{"formula": "Ba2HF3", "sg": "R3m", "xc": "DFT-PBEsol", "lowest q = 0 optical phonon frequency ν_opt (minus sign if imaginary) [cm-1]": 64.56}
{"formula": "ZrTi3N4", "sg": "Pm-3m", "case": "neutral Ti-on-Zr antisite, 32-atom cell, from the pure elements", "xc": "PET-MAD-S 1.6 (machine-learned potential)", "defect formation energy [eV]": -0.5}